First-principles data

With DFT-r2SCAN, we obtain for Cu1 Na1 S3 Zr1 (Cmcm) a ΔH_f of -1.4 eV/atom.

Calculations on Al1 P1 Sb1 Tl1 (Pmm2) with PET-OMat-S+D3(BJ) (machine-learned potential) yield a ΔH_f of 0.1 eV/atom.